Crystal, Space group, Theory, Result
Al6Mn6Hf, "Imm2, orthorhombic", DFT (r2SCAN), slope of ln(magnetic moment) vs. ln(volume) 1.19; bulk modulus (K) 101 GPa
In2Ag2Pd2ZrMg, "P-4m2, tetragonal", DFT (r2SCAN), "occupation n_4d per Zr atom 3.0; zirconium 4d band centre (filled states only, Fermi level at zero) -2.42 eV; occupation n_4d per Pd atom 9.4; palladium 4d band centre (filled states only, Fermi level at zero) -3.30 eV; occupation n_4d per Ag atom 9.8; silver 4d band centre (filled states only, Fermi level at zero) -5.56 eV"